Q: What does r²SCAN+rVV10 give for yttrium silver telluride (Y4AgTe) in Pnma?
A: The formation enthalpy is -0.61 eV atom⁻¹.

Q: What does r2SCAN meta-GGA give for Cr3Rh7 intermetallic in C2/m (remark: 63% if the elements aren't told apart)?
A: The fraction of the Wulff shape covered by the predominant {hkl} family is 35 %.

Task: estimate the HSE06 hybrid DFT result for cesium samarium fluoride (Cs2SmF5) in Pnma (remark: 4f levels left out).
Answer: computed band gap E_g 8.60 eV

Q: What does r2SCAN meta-GGA give for BiTaO4 in P-1?
A: The calculated density is 9.22 g cm⁻³, the formation energy ΔE_cp relative to the most competing phases is 8 meV atom⁻¹ and the cohesive energy is 5.99 eV atom⁻¹.
As measured, BiTaO4 (phase not stated) has a density of 9.149 g/cm³ (from XRD lattice parameters).

Task: estimate the r²SCAN+rVV10 result for RaBa(O2)2 in Cmmm.
Answer: elongation of the Wulff shape 1.01, equilibrium crystal shape (ECS) flatness 1.24, fraction of the Wulff shape covered by the predominant {hkl} family 38 %, surface energy weighted by Wulff facet area fractions 0.56 J/m2 and formation energy ΔE_f for a 5 nm crystallite -2.011 eV atom⁻¹

Task: estimate the r²SCAN+rVV10 result for a (0001)-oriented surface of Sc3Ni2Ir intermetallic in P-3m1.
Answer: surface energy σ 1.92 J/m2

Q: What does r2SCAN meta-GGA give for SrAuCd intermetallic in Pnma?
A: The total magnetic moment per atom is 0.00 μ_B/atom.

Q: What does r2SCAN meta-GGA give for barium thorium oxide (BaThO3) in Pnma?
A: The total magnetic moment per atom is 0.00 μ_B/atom.